First-principles data

RbNaScCl5 (C2/c) | r2SCAN+rVV10 | mean Bader atomic volume of rubidium 28.9 Å^3 | mean Bader atomic volume of sodium 10.2 Å^3 | mean Bader atomic volume of scandium 9.6 Å^3 | mean Bader atomic volume of chlorine 34.8 Å^3
Li5Ni3N3 (P-62m) | r2SCAN | mean Bader atomic volume of lithium 3.3 Å^3 | mean Bader atomic volume of nickel 19.8 Å^3 | mean Bader atomic volume of nitrogen 16.3 Å^3
Sr3Ga4Si2 (C2/m) | r2SCAN | mean Bader atomic volume of strontium 20.3 Å^3 | mean Bader atomic volume of gallium 25.4 Å^3 | mean Bader atomic volume of silicon 28.9 Å^3
ZnMnSnO4 (P4122) | r2SCAN+U | mean Bader atomic volume of zinc 11.4 Å^3 | mean Bader atomic volume of manganese 9.6 Å^3 | mean Bader atomic volume of tin 9.9 Å^3 | mean Bader atomic volume of oxygen 13.3 Å^3
TaV2Fe3 (P4/mmm) | r2SCAN | mean Bader atomic volume of tantalum 15.1 Å^3 | mean Bader atomic volume of vanadium 10.6 Å^3 | mean Bader atomic volume of iron 14.3 Å^3
Sc6CN2 (C2/m) | r2SCAN | mean Bader atomic volume of scandium 13.4 Å^3 | mean Bader atomic volume of carbon 18.2 Å^3 | mean Bader atomic volume of nitrogen 15.4 Å^3
CaMgAg4 (P6/mmm) | r2SCAN | mean Bader atomic volume of calcium 14.9 Å^3 | mean Bader atomic volume of magnesium 7.4 Å^3 | mean Bader atomic volume of silver 26.2 Å^3
C5H5Cs (cyclopentadienylcesium) (Pnma) | r2SCAN+rVV10 | mean Bader atomic volume of cesium 36.6 Å^3 | mean Bader atomic volume of carbon 12.2 Å^3 | mean Bader atomic volume of hydrogen 7.2 Å^3